Simulation summary

## m-hafnia, P_i, most stable configuration on the diffusion path
PBEsol results
remark: not checked against measurements
lowest principal value of the elastic dipole (positive if it expands the crystal) (charge -1, Fermi level at the valence band top): 5.2 eV
middle principal value of the elastic dipole (positive if it expands the crystal) (charge -1, Fermi level at the valence band top): 14.4 eV
highest principal value of the elastic dipole (positive if it expands the crystal) (charge -1, Fermi level at the valence band top): 23.8 eV